Calculated properties

* inverse perovskite Ti3AlN, wavelength: 633, thickness: 10: PBEsol, for the best-conducting or the mean polarisation (remark: above a zero of ε1 at 0.86 eV that is too damped to count) first plasmon energy Ep (best-conducting or mean polarisation) 17.10 eV
* Ba5Sb2O2 in Cc: DD-r2SCANH with spin-orbit coupling theoretical E_gap 1.8 eV
* Mg6SiO8 in Fm-3m: r2SCANh average volume per atom 9 Å3/atom
* Mg2Zn3SeS4 in I-4m2, temperature: 300: HSE06 hybrid DFT lattice part of the thermal conductivity parallel to c at room temperature (Boltzmann transport theory, HSE06 hybrid DFT) 8.97 W/m-K
* δ-aluminum oxide hydroxide in Pmn2_1: HSE06 hybrid DFT theoretical minimum direct band gap 7.90 eV
* KInTe2 in I4/mcm: r2SCAN+rVV10 smallest principal value of the conduction-band effective mass tensor 0.26 m_e, m*e along the heaviest axis 0.33 m_e, m*_DOS,e 0.30 m_e, splitting between the lowest and next conduction bands at the conduction band minimum 2.27 eV, smallest splitting between the lowest and next conduction bands near the conduction band minimum 1.93 eV, magnitude of the exchange splitting of the conduction band edge 0.00 eV
* Sc3NbO in Pm-3m, (310) face: r2SCAN meta-GGA surface energy per unit area 1.5 J/m^2
* CuMnTiS4 in Imma, (011) face: r2SCAN meta-GGA electron work function 4.5 eV